DFT results

## Ga2CuIr4Ni [No. 123]
r2SCAN results
density of states at the Fermi level with spin-orbit coupling: 0.54 per eV per atom